Calculated properties

| Formula | Symmetry | Method | Remark | CO2 dissociation barrier relative to the adsorbed molecule at the r2SCAN level [eV] | r²SCAN barrier height E_b for dissociative chemisorption of gaseous CO2 [eV] | Adsorption energy ΔE_ads of CO2 dissociated into neighboring fragments, calculated with r2SCAN [eV] | E_TS(CO2 dissociation, r²SCAN) [eV] |
|---|---|---|---|---|---|---|---|
| LiCu2Sn(11-20) surface | P63/mmc | r2SCAN meta-GGA | on (11−20), nearest to Cu and Li | 0.98 | 0.253 | -0.51 | 0.25 |
| KSn3As3(001) surface | Pnma | r2SCAN meta-GGA | on (001), C next to K, O to K and Sn | 1.21 | 0.957 | 0.62 | 0.96 |
| ThSnSe(001) surface | P4/nmm | r2SCAN meta-GGA | on (001), next to Th | 1.42 | 1.012 | 0.33 | 1.01 |